Calculated properties

## amorphous InGaZnO₄, O atom (bonded to 2 In and 2 Ga; 2.95 Å from the defect) at an O vacancy (charge +2; the missing O was bonded to 2 In, 1 Ga and 1 Zn; nearest metals Ga at 2.2 Å, Zn at 2.4 Å, In at 2.4 Å, In at 3.0 Å and Zn at 3.4 Å)
DFT-r2SCAN results
remark: such values missed their lab check; a learned potential made the glass; the sign means little, as η is near 1
C_Q(¹⁷O): -3.75 MHz
EFG asymmetry parameter η: 1